(1 0 0) ordered ScIn₀.₇₅Al₀.₂₅ surface (P4/mmm), terminated by half a layer of Sc over In₃Al by r2SCAN => azimuthally averaged tensile surface stress 0.4 N/m
(0 1 0) AgBiZrS₄ surface (Imma), terminated by half a layer of Bi over S by r2SCAN => azimuthally averaged tensile surface stress -0.1 N/m
(1 0 0) Mn₅Co₆Ga surface (Cmmm), terminated by Mn₅Co₆Ga over Mn₅Co₆Ga by r2SCAN => azimuthally averaged tensile surface stress -1.0 N/m
(1 1 2) Ba₂Ag₄In₃Sn surface (P4̄m2), terminated by In over Ag by r2SCAN => azimuthally averaged tensile surface stress 0.1 N/m
(1 0 1) HfVGe surface (I4/mmm), terminated by half a layer of V over Hf by r2SCAN => azimuthally averaged tensile surface stress 0.7 N/m
(1 0 0) Co₅Ni₄ surface (I4/mmm), terminated by Co₂Ni over CoNi₂ by r2SCAN => azimuthally averaged tensile surface stress 1.3 N/m
(0001) Ca₂CuZn₂P₃ surface (P6₃/mmc), terminated by Zn over P by r2SCAN => azimuthally averaged tensile surface stress 0.8 N/m
(0 1 0) Ni₃PdSi₄ surface (Pmm2), terminated by half a layer of PdSi over NiSi by r2SCAN => azimuthally averaged tensile surface stress 1.3 N/m